Computed values

At the r²SCAN+rVV10 level, Ni2Ba (No. 11) shows an electronic density of states at the Fermi level N(E_F) of 0.87 per eV per atom.